Calculated properties

According to binary-encounter-Bethe (BEB) theory on G0W0 levels//ωB97X-D3(BJ), gaseous GeMe3(SiH3) (name: trimethyl(silyl)germane) (remark: not checked against measurements) has a position of the maximum in the electron ionisation cross-section of 64 eV.

According to binary-encounter-Bethe (BEB) theory on Hartree-Fock orbitals with an ωB97M-V threshold, gaseous GeH3(hmds) (name: (bis(trimethylsilyl)amino)germane) (remark: not checked against measurements) has a position of the maximum in the electron ionisation cross-section of 71 eV.

According to binary-encounter-Bethe (BEB) theory on G0W0 levels//ωB97X-D3(BJ), gaseous BeI2 (name: beryllium diiodide) (remark: not checked against measurements) has a position of the maximum in the electron ionisation cross-section of 53 eV.

According to binary-encounter-Bethe (BEB) theory on G0W0 levels//ωB97X-D3(BJ), gaseous InMe(SiMe3) (name: methyl(trimethylsilyl)indium) (remark: not checked against measurements) has a position of the maximum in the electron ionisation cross-section of 66 eV.